- rhombohedral CdSnSeTe (R-3m): PET-OMat-S (machine-learned potential) C44 21.78 GPa, isotropic Poisson ratio (VRH) 0.321, polycrystalline P-wave velocity 3.332 km s⁻¹, transverse sound velocity v_t of the polycrystalline aggregate 1.712 km s⁻¹, Debye characteristic temperature from elastic data 187.3 K
- cubic ZrC: CHGNet 0.3.0 (machine-learned potential) (remark: without LO-TO splitting) ω_max(Γ) 349 cm⁻¹; vs observed: zone-centre TO phonon = 13 THz (zone-centre optical mode, TO and LO not distinguished)
- tetragonal SrZrO3 (I4/mcm): r2SCAN+D3(BJ)-ATM maximum zone-centre phonon frequency ω_max of the modelled cell 813.5 cm⁻¹
- rhombohedral LiCa2AgBr6 (R3), +3% uniaxial strain along [1-100]: PET-OMat-S (machine-learned potential) strain-induced change in total energy 1.618 meV per atom, uniaxial stress σ (positive in tension) 0.573 GPa
- orthorhombic IrPt (Pmma): PBEsol+SOC density of states within about 0.2 eV of the Fermi energy 1.507 states/eV per atom
- orthorhombic Cd2HgSnS4 (Pmm2): r²SCAN formation energy from the elements -0.48 eV atom⁻¹
- cubic CuSbSn (F-43m): r²SCAN D_calc 7.298 g/cm³, avg. NN distance r_NN 2.822 Å, lattice parameter a 6.516 Å, average of the 4 shortest interatomic distances from the Sb site 2.822 Å
- tetragonal CaScAs (P4/nmm): GGA-PBEsol formation energy from the elements -0.97 eV atom⁻¹
- monoclinic LaIn2BiTeS3 (Pm): PET-OMat-S (machine-learned potential) formation energy from the elements -0.84 eV atom⁻¹
- hexagonal Sc2TeS (P6_3/mmc), -1.2% biaxial strain in the (0001) plane: GGA-PBEsol average volume per atom 19.9 Å³/atom
- tetragonal Mg5S3Te2 (I-4m2): MVS electron band mass 0.36 mₑ
- monoclinic RbKNa2MgZn3P4 (Cm): PET-OMAD-S (machine-learned potential) transverse sound velocity v_t of the polycrystalline aggregate 2.424 km s⁻¹, Debye characteristic temperature from elastic data 285.2 K
- trigonal Ga2Al2P3As (P3m1): HSE calculated direct band gap 1.975 eV
- trigonal CoAuIn3 (P3m1), at 3 GPa: r²SCAN room-temperature resistivity 10.0 uOhm cm
- monoclinic LiAgAl2Te2Se2 (C2): PET-OMat-S (machine-learned potential) average volume per atom 27.3 Å³/atom
- rhombohedral In2GaAlSb4 (R3m): GGA-PBEsol average volume per atom 31.7 Å³/atom